Sr4La5C18 (P4/mmm)
functional: DFT (r2SCAN)
optical transmission window width above the lowest-energy plasmon: 0.60 eV
width of the photon-energy range with indefinite permittivity: 0.00 eV
C* (CIE L*C*h): 46
CIE L*: 40
a* (redness/greenness): 43
b* value: 16

Ba2Hf2Si3O12 (P2_12_12_1)
functional: hybrid DFT (HSE06)
calculated electronic band gap: 6.47 eV

Al2SnTe (I-42d)
functional: DFT (r2SCAN)
net magnetic moment μ: 0.00 Bohr magnetons per atom

BeSiO3 (R-3c), temperature: 300, grain: 20, mass of: Be, mass: 1.0
functional: Boltzmann equation in r²SCAN, with Be's mass set to 1
directionally averaged κL at 300 K from the r2SCAN phonon BTE with one element's mass altered: 17.22 W/(m·K)
maximum directional κL at 300 K from the r2SCAN phonon Boltzmann transport equation with one element's mass modified: 21.58 W/(m·K)
smallest principal component of the lattice thermal conductivity tensor at 300 K from the Boltzmann transport equation with r²SCAN and a modified mass for one element: 15.04 W/(m·K)
lattice thermal conductivity anisotropy κ_max/κ_min at 300 K with one element's mass changed (BTE, r2SCAN): 1.43
isotopically pure average lattice thermal conductivity at 300 K (r2SCAN, BTE, one element's mass changed): 17.28 W/(m·K)
r²SCAN BTE mode-averaged phonon linewidth normalized by frequency at 300 K with mass substitution on one element: 4.46 %